1. Mo(110) on KBr(001) (rock salt structure): r²SCAN+rVV10 with HSE06 band edges n-SBH 1.39 eV
2. Sr on Si(001): r²SCAN with HSE06 band edges n-SBH 0.136 eV, p-SBH 0.983 eV
3. ScPt(111)/hexagonal MoS₂(0001) stack: r²SCAN+rVV10 with HSE06 band edges (remark: this method failed a lab check: a barrier's change between two metals on one substrate) n-SBH 0.463 eV, p-SBH 0.983 eV
4. WSi₂N₄ monolayer on a Ru(101̄0) electrode: r²SCAN+rVV10 with HSE06 band edges (remark: this method failed a lab check: a barrier's change between two contacts, against spectra) n-SBH 0.743 eV, p-SBH 1.95 eV